Simulation summary

Y2MnGe2 (space group No. 12) | r2SCAN | shear modulus 62.7 GPa | Young's modulus E 150 GPa | Poisson's ratio (μ) 0.20 | mass density 5.95 g/cm3 | inverse volume compressibility 82.7 GPa | universal anisotropy index A^U 0.15
CsIn2NpBr6 (space group R3) | r²SCAN+rVV10 | net spin moment 0.40 μB per atom